First-principles data

## rhombohedral Ge3Te4 (R-3m, No. 166)
HSE06 hybrid DFT results
calculated band gap: 0.0 eV

## monoclinic LuS2 (C2/m, No. 12)
DD-RSH-CAM results
calculated band gap: 3.3 eV